{"formula": "Mg_Co at the CoSi2(111) (Si-terminated)/bilayer-graphene coincidence interface", "case": "one solute atom per 1.10 nm², matched at 3:7 surface cells, rotated by 10.9°, graphene strained by 0.1% and 0.1%", "xc": "r²SCAN+rVV10", "remark": "not checked against measurements; an idealized interface, with no sites tried inside the graphene; the solute relaxes over 1 Å off that site", "segregation energy from its most stable form, off the lattice sites beside an empty Co site, in bulk CoSi2 (negative if bound) (most stable site) [eV]": -3.05}
{"formula": "amorphous In-Ga-O with In:Ga = 1:5", "case": "O atom (neighbours Ga at 1.96 Å (which has 4 O), Ga at 1.97 Å (4 O), In at 2.18 Å (5 O), In at 2.38 Å (6 O); 2.25 Å from the defect) at an O vacancy (charge +2; the missing O was bonded to 1 In and 2 Ga; nearest metals Ga at 2.1 Å, In at 2.3 Å, Ga at 3.1 Å, Ga at 3.5 Å and In at 3.6 Å)", "xc": "r²SCAN with a full core hole", "remark": "such values missed their lab check; a learned potential made the glass", "O K-edge absorption onset shift relative to the same atom without the defect [eV]": 0.40, "shift in the center of gravity of the O K-edge absorption relative to the same atom without the defect [eV]": 0.02}
{"formula": "amorphous multicomponent oxide with In, Ga and Zn cations in a mole ratio of 1:1:4", "case": "In atom (with a share of the trapped electrons; neighbours O at 2.08, 2.09 and 2.12 Å; nearest metal In at 2.77 Å; 3.54 Å from the defect) at interstitial H (charge -1; as a hydroxyl; nearest metals Zn at 2.5 Å, Zn at 2.5 Å, In at 2.7 Å, Zn at 2.7 Å and Zn at 2.8 Å)", "xc": "LAK ΔSCF on r²SCAN geometries", "remark": "not checked against measurements; a learned potential made the glass; metals trap two of the electrons, and in HSE06 such forms are almost never as stable as charge +1; includes a lasting rearrangement of the glass; without the cell's charged background, about 0.2 eV higher per unit of positive charge", "In 3d core-level binding energy shift relative to the In average in the defect-free film [eV]": -0.27}
{"formula": "cyclo-C(CH2CH3)CH2CH2CH2CH/RuAl(110) (Al/Ru termination)", "xc": "rev-vdW-DF2", "smallest bond length between C of the adsorbate and Ru of the surface [angstrom]": 2.24, "smallest bond length between H of the adsorbate and Ru of the surface [angstrom]": 2.00, "maximum C-C bond length within the adsorbate [angstrom]": 1.54, "d_C–H of the adsorbed species [angstrom]": 1.14}
{"formula": "BaTiO3 (BTO)", "sg": "No. 99", "case": "tetragonal perovskite structure, in tension along [111], other stresses relaxed", "xc": "r²SCAN", "remark": "in r2SCAN the structure is unstable, or nearly so, even before it's strained; the structure may change to another form before the highest stress", "volume change at 8.4% tensile strain [%]": 7.5, "volume change at 8.8% tensile strain [%]": 8.0, "volume change at 10% tensile strain [%]": 9.3, "volume change at 11.2% tensile strain [%]": 10.8, "volume change at 11.9% tensile strain [%]": 11.5, "volume change at 12.5% tensile strain [%]": 12.3}
{"formula": "NiSi2", "sg": "Fm-3m", "case": "H trapped at a vacancy of Ni, H next to 2 Si", "xc": "RPBE on rescaled r²SCAN geometries", "remark": "not checked against measurements", "interstitial H–vacancy binding energy without zero-point correction (positive = attractive) [eV]": 0.68, "trapping energy of interstitial hydrogen at the vacancy (positive if trapping is favourable, including r2SCAN zero-point energy) [eV]": 0.65}
{"formula": "Ga DB (N_3 back-bonds) with added F, Si3N4 on polar GaN, near-interface", "case": "0.6 Å into the GaN from interface 1, the Ga face, (0001), of GaN against Si3N4", "xc": "r²SCAN", "remark": "one site in one model; the site was built around H, so may be tight; a lower structure may be missing; not checked against measurements", "fluorine binding energy (positive when bound, relative to the free atom) for a charge-conserving reaction at q = 0 [eV]": 5.80, "binding energy relative to an isolated F atom (positive if bound) with the Fermi level at the valence band maximum of GaN [eV]": 3.92, "F binding energy E_b (free-atom reference, positive if bound, E_F at GaN midgap) [eV]": 5.10, "F binding energy relative to the gas-phase atom (positive when bound, electron chemical potential at the GaN CBM) [eV]": 5.80}
{"formula": "regular O atom near the interface of SiO2 on 4H-SiC(1-100)", "case": "1.1 Å into the amorphous SiO2 from interface 1, total charge +1, reaction: H in a bond of the channel → H on the interface's O", "xc": "HSE", "remark": "one path at one site in one model; not checked against measurements", "barrier for the forward reaction [eV]": 1.25, "barrier height for the reverse reaction [eV]": 2.06, "energy change of the reaction (products minus reactants) [eV]": -0.81}
{"formula": "lattice diffusion of S in Rh", "xc": "r²SCAN", "remark": "this method missed its lab check", "S–V pair migration energy (Rh sites) [eV]": 1.05, "migration barrier of the S interstitial or interstitialcy [eV]": 1.87}
{"formula": "pseudomorphic Si0.5Ge0.5 on Si(001)", "case": "Si atom (bonded to 2 Si at 2.36 to 2.37 Å and 1 Ge at 2.56 Å; 2.0 Å from the defect's centre; 0.8 Å into the Si from the interface) at a Ge vacancy (charge 0; 0.7 Å into the Si0.5Ge0.5 from the interface) in a stack", "xc": "HSE", "remark": "one small model of the interface; includes a wider rearrangement of the stack; atoms move off their sites", "ground-state IAO charge of Si [e]": 0.01}
{"formula": "amorphous In-Zn-O with In:Zn = 2:1", "case": "In atom (bonded to 5 O; 2.95 Å from the defect) at interstitial H (charge -1; as H on metal; nearest metals In at 2.0 Å, In at 2.1 Å, In at 2.8 Å, In at 3.0 Å and Zn at 3.0 Å)", "xc": "r²SCAN", "remark": "not checked against measurements; a learned potential made the glass; usually not the lowest form at this charge; includes a lasting rearrangement of the glass; without the cell's charged background, about 0.2 eV higher per unit of positive charge; with the core hole its sign may differ", "In 1s binding energy shift without final-state effects, relative to the In average in the defect-free film [eV]": 0.31, "In 1s BE shift (initial state only, same atom, defective minus pristine) [eV]": -0.11}
{"formula": "monoclinic ZrO2", "sg": "P21/c", "case": "F on O's site next to Y on Zr's site, charge +1, spin 1/2, on the O site with 3 Zr at a mean 2.09 Å, about C1 symmetry, nucleus: Y with 6 O at 2.17 to 2.40 Å and 1 F at 2.23 Å, part of the defect, 2.4 Å from the atom with the most spin", "xc": "DD-PBE0 on HSE06 geometries", "remark": "the isotropic part lacks core polarization", "isotropic hyperfine constant a of yttrium-89 [MHz]": 1.78, "anisotropic ⁸⁹Y hyperfine parameter b (A∥ = a + 2b) [MHz]": -0.75}